We ran evGW0@r²SCAN on WTeO6 [P-3] and found that its median ħω of optical transitions is 6.607 eV. We ran r2SCAN on Zn2AlBiO6 [R3] and found that its median ħω of optical transitions is 7.200 eV. When Li3AsO4 [P-43n, #218] (biaxially strained by -3% in the (001) plane) is calculated with LAK, the median ħω of optical transitions is 11.57 eV. When RbICl6 [R-3m] is calculated with HLE16, the median ħω of optical transitions is 3.946 eV.